PBEsol gives WPb₂ (0001) [P6₂22] (slab thickness = 10.1 Å) a γ_surf of 0.63 J m-2. SevenNet-0 (machine-learned potential) gives Sr₃CrN₃ (0001) [P6₃/m] (slab thickness = 7.9 Å) a γ_surf of 0.33 J m-2. rVV10 gives TiCr₂Si₆ (001) [C222] (slab thickness = 6.3 Å) (remark: doubtful: it includes the strain energy of another functional's geometry) a γ_surf of 2.08 J m-2. PBE gives the (11-20) surface of Ga3AlAs4 [P3m1] (10.1 Å film) a γ_surf of 0.52 J m-2. PET-OMAD-S (machine-learned potential) gives the (110) surface of ScAg2 [I4/mmm] (7.6 Å film) a γ_surf of 1.20 J m-2. EAM (force field) gives theta-Al₂Cu (101) (slab thickness = 7.5 Å) a γ_surf of 1.19 J m-2. PBE predicts that Zr₂IrAuSn₂ (11-20) [R3m] (slab thickness = 4.5 Å) (remark: doubtful: it includes the strain energy of another functional's geometry) has a γ_surf of 1.44 J m-2. PBE predicts that the (110) surface of beta-LiPb [Pm-3m] (9.9 Å film) has a γ_surf of 0.46 J m-2. r²SCAN gives the (110) surface of NbO [Pm-3m] (16.8 Å film) a γ_surf of 2.38 J m-2. MACE-MPA-0 (machine-learned potential) predicts that GaBSb₂ (11-20) [P3m1] (slab thickness = 7.9 Å) has a γ_surf of 0.32 J m-2. r²SCAN predicts that a (001) slab of InAs (indium(III) arsenide) [Pa-3] (slab thickness = 7.4 Å) (remark: doubtful: the cells may differ in a second way, such as a distortion that only some of them made, so their differences needn't come from the stated change) has a γ_surf of 0.29 J m-2. Experimentally, InAs (F-43m) has a surface energy of 0.43 J/m² (single crystal, (110) face, indentation). PBE predicts that Fe₂Co (001) [Fmmm] (slab thickness = 6.0 Å) has a γ_surf of 2.49 J m-2.